Simulation summary

cubic ScPtBi (F-43m, no. 216) was studied in DFT-PBEsol, where its bulk elastic modulus equals 110 GPa.
Within MACE-MPA-0 (machine-learned potential), cubic ScNi4Cu (F-43m, no. 216) is found to have a bulk elastic modulus of 154 GPa.
Within EAM (force field), tetragonal TaPt2Ni (I-4m2, no. 119) is found to have a bulk elastic modulus of 227 GPa.
orthorhombic In5P3As2 (Imm2, no. 44) was studied in PET-MAD-S 1.6+D3(BJ) (machine-learned potential), where its bulk elastic modulus equals 63 GPa.